Calculations on GeSiS2Se2 (C2, #5) with hybrid DFT (HSE06) yield an electron effective mass m* of 0.80 mₑ.
Calculations on Ga3CuP2Se2 (P-4m2, #115) with DFT-PBEsol yield an electron effective mass m* of 0.07 mₑ.
Calculations on Hg5CdS4Se2 (P1, #1) with HSE06+D3(BJ) yield an electron effective mass m* of 0.35 mₑ.
Calculations on Pb5SSe4 (I4/mmm, #139) with DFT (LDA) (remark: doubtful: the gap is so narrow that the bands may be inverted) yield an electron effective mass m* of 0.11 mₑ.
Calculations on Ag2BaGeS2Te2 (C2, #5) with r²SCAN+SOC yield an electron effective mass m* of 0.57 mₑ.
With DFT (r2SCAN), we obtain for TiHfMg2O6 (R3, #146) (remark: doubtful) an electron effective mass m* of 4.15 mₑ.
Calculations on Rb3KO2 (P-4m2) with DFT-PBEsol yield an electron effective mass m* of 0.35 mₑ.
With N12, we obtain for Ba4SeTe3 (Cmmm, #65) (remark: doubtful) an electron effective mass m* of 0.39 mₑ.
Calculations on MoWSe2S2 (P1, #1) with r²SCAN+rVV10 yield an electron effective mass m* of 0.67 mₑ.
Calculations on AlGa2ScN4 (P2/m, #10) with AM05 yield an electron effective mass m* of 0.29 mₑ.
Calculations on MgSiO3 (C2/m, #12) with DFT-PBEsol yield an electron effective mass m* of 0.42 mₑ.
Calculations on Cs2Cd2BrCl5 (Cm) with DFT (r2SCAN) yield an electron effective mass m* of 0.43 mₑ.
Calculations on Rb3K2AgBiSb (R3m) with DFT (r2SCAN) yield an electron effective mass m* of 0.17 mₑ.
With DFT (LDA), we obtain for HfZnCu2Se4 (I-4, #82) an electron effective mass m* of 0.51 mₑ.
With DFT (r2SCAN), we obtain for AgYNa2I2Br4 (P1, #1) an electron effective mass m* of 0.95 mₑ.
Calculations on CuAu-ordered AlGaN2 (P-4m2, #115) (at 16 GPa) with DFT-PBEsol yield an electron effective mass m* of 0.37 mₑ.
With DFT (r2SCAN), we obtain for ZrNaO3 (C2/m, #12) an electron effective mass m* of 1.47 mₑ.
Calculations on SiCO4 (P1, #1) with N12 yield an electron effective mass m* of 0.67 mₑ.
With DFT (r2SCAN), we obtain for CdCu2SiS2Te2 (Fmm2, #42) (remark: doubtful) an electron effective mass m* of 0.19 mₑ.
With hybrid DFT (HSE06), we obtain for Ga3AlMg2O8 (R-3m, #166) an electron effective mass m* of 0.32 mₑ.
Calculations on AlZnMgCuS4 (I-4, #82) with DFT (LDA) yield an electron effective mass m* of 0.21 mₑ.
Calculations on ZrTeHCl (R3m) with r²SCAN+D3(BJ) yield an electron effective mass m* of 0.91 mₑ.
Calculations on GaAlAg2S2Te2 (P1, #1) with BEEF-vdW yield an electron effective mass m* of 0.13 mₑ.
With DFT-PBEsol, we obtain for CsHS3 (P2_1, #4) an electron effective mass m* of 0.98 mₑ.